r²SCAN+rVV10 predicts that a (111) slab in vacuum with 3 cation layers cut from bulk rhombohedral HfO₂ (space group R3) (surfaces labeled by the direction of P in the as-cut film, nothing adsorbed, axes of the 5.1 × 5.1 × 5.1 Å cell) (remark: not checked against measurements; the film left that phase as it relaxed, and what it became depends on the search) has an excess normal force per unit width per face along the 7.13 Å cell edge (positive in tension) of 5.10 N/m, an excess stress per surface transverse to the 7.13 Å cell edge (positive values tensile) of 5.60 N/m and a per-face excess shear stress magnitude along the 7.13 Å cell vector of 0.43 N/m.